First-principles data

[DFT (r2SCAN)] In2Ba2Ge2As in C2/m, no. 12: volume per atom = 31 A^3/atom
[r2SCAN+rVV10] PdBr3 in C2/c, no. 15: volume per atom = 26 A^3/atom
[DFT (r2SCAN)] In5Cu2Ca in Immm, no. 71: volume per atom = 22 A^3/atom
[DFT (r2SCAN)] Cu10Ni2Y in Fmmm, no. 69: volume per atom = 13 A^3/atom
[DFT (r2SCAN)] Ga2Ir2NiCoTi2 in P-4m2, no. 115: volume per atom = 14 A^3/atom
[DFT (r2SCAN)] InPd2La2 in Immm, no. 71: volume per atom = 25 A^3/atom
[r2SCAN+rVV10] NpAg2CaCl8 in P2/m, no. 10: volume per atom = 26 A^3/atom
[DFT (r2SCAN)] Sn4Pd2Ir in R-3m, no. 166: volume per atom = 21 A^3/atom
[DFT (r2SCAN)] Zr3Ru4Sn in R-3m: volume per atom = 17 A^3/atom
[DFT (r2SCAN)] ZnRh3 in C2/m, no. 12: volume per atom = 14 A^3/atom
[DFT (r2SCAN)] Ti4ScBiBa4O15 in Cmmm, no. 65: volume per atom = 13 A^3/atom
[DFT (r2SCAN)] CsRbRhF6 in P3m1: volume per atom = 17 A^3/atom
[DFT (r2SCAN)] Ti4CAs2 in Pbam, no. 55: volume per atom = 15 A^3/atom
[DFT (r2SCAN)] TmLi3As2 in P-3m1, no. 164: volume per atom = 17 A^3/atom
[DFT (r2SCAN)] TaZr3Ca4N8 in R-3m, no. 166: volume per atom = 13 A^3/atom
[DFT (r2SCAN)] ZnRu3Nb2 in Cmmm, no. 65: volume per atom = 15 A^3/atom